{"formula": "orthorhombic Hf1 O1 Ti2", "sg": "Cmmm", "xc": "DFT (LDA)", "density of states within about 0.2 eV of the Fermi energy [states/eV per atom]": 0.508, "mean magnitude of the group velocity on the Fermi surface [10⁵ m/s]": 3.390}
{"formula": "tetragonal La1 Si1 Zn1", "sg": "I4₁md", "xc": "MACE-MPA-0 (machine-learned potential)", "elastic stiffness coefficient c44 [GPa]": 53.49, "Voigt-Reuss-Hill Poisson ratio ν_VRH": 0.204, "longitudinal sound velocity vl (polycrystalline) [km s⁻¹]": 4.829, "speed of sound (shear waves, polycrystal) [km s⁻¹]": 2.945, "Debye temperature derived from elastic moduli [K]": 343.5}